Crystal	Theory	Remark	Reaction enthalpy for bond cleavage at 298 K [kJ/mol]	ΔrG (298 K, 1 bar) [kJ/mol]	ΔrG (500 K, 1 bar) [kJ/mol]	ΔrG (700 K, 1 bar) [kJ/mol]
gas-phase reaction SiCl3(NHiPr) → SiCl3 + NHiPr	ωB97M-V//PBE0-D3(BJ)	not checked against measurements	445.4	389	348	307
gas-phase reaction BeBr2 → BeBr + Br	ωB97M-V//PBE0-D3(BJ)	not checked against measurements	471.0	432	406	380